Within rev-vdW-DF2, NiF2 adsorbed at the Ni-terminated (100) face of δ-Ni2Si, with axes b < a < c (remark: this method missed its lab check on binding energies; a pose with a barely broken bond is lower; some starts fell apart, so it may be short-lived) is found to have a harmonic free energy of adsorption at 10 Pa (200 °C) of -1.67 eV, a harmonic free energy of adsorption at 10 Pa (300 °C) of -1.41 eV and a harmonic free energy of adsorption at 10 Pa (400 °C) of -1.16 eV.
polar orthorhombic (Pca21) Hf0.5Zr0.5O2 with La on 12.5% of the cation sites and Nb on 12.5% of the cation sites (stress-free, one quasi-random Hf12Zr12La4Nb4O64 cell, single domain, axis 1 the long one and 3 along the polarization as counted from fluorite) was studied in LDA (remark: not checked against measurements; uncertain, as one strain is very soft; linear only in small strains), where its piezoelectric constant d33 equals -9.4 pm/V, its piezoelectric constant d31 equals -3.5 pm/V, its piezoelectric constant d32 equals 0.0 pm/V, its piezoelectric constant d15 equals -3.3 pm/V and its piezoelectric constant d24 equals 11.7 pm/V.
the gas-phase ion-pair formation e⁻ + SeMe(CF3) → SeMe⁺ + CF3⁻ + e⁻ was studied in CCSD(T)//ωB97X-D3(BJ) (remark: not checked against measurements), where its thermochemical threshold energy at 0 K equals 9.87 eV.
Within one-shot HSE06 on r2SCAN+rVV10 orbitals and geometries, an unsupported (110) nanosheet comprising 3 cationic layers of t-ZrO2 (P42/nmc) (indexed on a 3.6 × 3.6 × 5.2 Å cell, bare) (remark: not checked against measurements; the film left that phase as it relaxed, and what it became depends on the search) is found to have an excess energy per surface area (mean of both faces, relative to the crystal) of 1.195 J/m² and an energy relative to the bulk monoclinic (P21/c) phase of 754.5 meV per cation.
Within r2SCAN-D4//ωB97X-D3(BJ), the gas-phase ion-pair formation e⁻ + Si(SiMe3)F3 → Si(SiMe3)F2⁺ + F⁻ + e⁻ (remark: not checked against measurements) is found to have a thermochemical threshold energy at 0 K of 10.27 eV.
Within PBEsol ΔSCF on r2SCAN+rVV10 geometries, a Cl atom (in CH3AlCl; bonded to Al, and to Ru of the surface) of reacted AlMeCl2 (split into CH3AlCl (on Ru) and Cl (on Ru)) on bare Ru(0001) (coverage 0.99 per nm²) (remark: not checked against measurements; other products may be lower) is found to have a core-level Cl 2p3/2 binding-energy shift (relative to Cl bonded to Al in gaseous AlMeCl2, after adding the adsorbate-free surface's work function) of -2.21 eV.
Within PBE0-D3(BJ)/SMD//B3LYP-D4 with no outer waters, the aqueous conversion of [Co(C2H3N3)(OH)(H2O)4]²⁺ (octahedral, singlet, ligand bound by 1 ring N, protonated at ring N) to [Co(C2H3N3)(OH)(H2O)4]²⁺ (octahedral, quintet, ligand bound by 1 ring N, protonated at ring N) (ligand, in any protonation state: 1,2,4-triazole) (remark: not checked against measurements) is found to have a standard Gibbs energy change at 25 °C of -9.8 kJ/mol.
MoO2I* on Si-terminated Mo5Si3(110) was studied in RPBE//rev-vdW-DF2 (remark: the same calculation in rev-vdW-DF2 missed its lab check on binding energies), where its harmonic free energy of adsorption at 10 Pa (200 °C) equals -1.24 eV, its harmonic free energy of adsorption at 10 Pa (300 °C) equals -0.93 eV and its harmonic free energy of adsorption at 10 Pa (400 °C) equals -0.61 eV.
An N atom (in CH3N; bonded to C, and to 3 Ir of the surface) of the adsorbed product of the step NMe2* → NMe* + CH3* (earlier: NMe2 is adsorbed alone) on adsorbate-free Ir(111) (coverage 0.98 per nm²) was studied in r2SCAN+rVV10 (remark: the product may have lower forms), where its bond length N-C equals 1.45 Å, its shortest bond length N-Ir (to the surface) equals 2.01 Å, its longest bond length N-Ir (to the surface) equals 2.02 Å and its height above the adsorbate-free surface's top heavy atom equals 1.3 Å.
S replacing Si in 4H-silicon carbide (4H polytype, charge +2, on the Si site with 4 C at 1.88 to 1.89 Å, atom: C with 1 S at 1.80 Å and 3 Si at 1.95 to 1.96 Å, 1.8 Å from the defect) was studied in r2SCAN ΔSCF (remark: such values missed their lab check), where its core-level C 1s binding-energy shift (relative to the same site in the perfect crystal) equals 2.31 eV, its core-level C 1s binding-energy shift (relative to the mean over C's sites in the perfect crystal) equals 2.28 eV, its initial-state part of the C 1s shift (relative to the same site in the perfect crystal) equals 2.50 eV and its final-state (screening) part of the C 1s shift (relative to the same site in the perfect crystal) equals -0.19 eV.
one Sr atom on a perfect, vacancy-free 1T-ZrS2 ML sheet (freestanding) (where it lands) was studied in r2SCAN+rVV10 (remark: the spin state depends on the k-mesh), where its Hirshfeld moment of Sr equals 0.02 μB and its net spin moment equals 2 μB.
Cu substituting for one Si atom at a depth of 0.4 Å in Sc-terminated ScSi(010) (axes c < a < b) was studied in rev-vdW-DF2 (remark: this method missed its lab check on pure metals), where its substitution energy (Cu taken from solid Cu, Si returned to solid Si) equals 1.06 eV.